Q: What does r²SCAN give for orthorhombic ZrOsB (space group Pmma)?
A: The ρ_calc is 12.08 g/cm^3, the energy above the convex hull of competing phases is 44 meV atom⁻¹, the cohesive energy of the solid is 7.37 eV/atom and the density of states at the Fermi level is 0.21 per eV per atom.

Q: What does GGA-PBE give for LiSr2MnH6 (space group Fm-3m)?
A: The ρ_calc is 3.82 g/cm^3 and the cohesive energy of the solid is 2.65 eV/atom.

Q: What does r²SCAN give for monoclinic Li3BN2 (space group C2/c)?
A: The ρ_calc is 1.79 g/cm^3 and the cohesive energy of the solid is 4.36 eV/atom.
In experiments on Li3BN2 (α, tetragonal, P42212), the density is 1.75 g/cm³ (experimental density).

Q: What does r2SCAN+U+rVV10 give for orthorhombic LiGaO2 (space group Pnma) (ISPIN = 1)?
A: The ρ_calc is 5.33 g/cm^3.
Experimentally, LiGaO2 (orthorhombic, Pna21) has a density of 4.17 g/cm³ (single crystal).

Q: What does r²SCAN give for orthorhombic SrLaCl3 (space group Cmmm)?
A: The ρ_calc is 3.48 g/cm^3 and the cohesive energy of the solid is 4.16 eV/atom.

Task: estimate the r²SCAN result for hexagonal Li2Cu2ZnTe3 (space group P63mc).
Answer: ρ_calc 5.73 g/cm^3, energy above the convex hull of competing phases 35 meV atom⁻¹ and cohesive energy of the solid 2.98 eV/atom

Task: estimate the GGA-PBE result for tetragonal Rb2MnGaO4 (space group I-4).
Answer: ρ_calc 4.48 g/cm^3 and cohesive energy of the solid 4.22 eV/atom

Task: estimate the r²SCAN result for BaOs2O6 (space group Amm2).
Answer: ρ_calc 8.21 g/cm^3, energy above the convex hull of competing phases 50 meV atom⁻¹ and cohesive energy of the solid 5.57 eV/atom

Q: What does GGA-PBE give for orthorhombic Ta2WB2 (space group Cmmm)?
A: The ρ_calc is 15.26 g/cm^3, the energy above the convex hull of competing phases is 31 meV atom⁻¹, the cohesive energy of the solid is 8.08 eV/atom and the density of states at the Fermi level is 0.25 per eV per atom.

Q: What does r²SCAN give for Zr3O4S2 (space group P-3m1)?
A: The ρ_calc is 4.81 g/cm^3, the energy above the convex hull of competing phases is 64 meV atom⁻¹ and the cohesive energy of the solid is 6.86 eV/atom.

Task: estimate the r2SCAN+U result for monoclinic SrV4O10 (space group C2/m).
Answer: ρ_calc 3.20 g/cm^3 and energy above the convex hull of competing phases 53 meV atom⁻¹

Task: estimate the r2SCAN+rVV10 result for trigonal Cr2S3 (space group P-31c).
Answer: ρ_calc 3.93 g/cm^3, energy above the convex hull of competing phases -53 meV atom⁻¹ and cohesive energy of the solid 4.40 eV/atom
As measured, it has a density of 3.87 g/cm³ (hexagonal). As measured, Cr2S3 (phase not stated) has a cohesive energy of 4.05 eV per atom (heats of formation).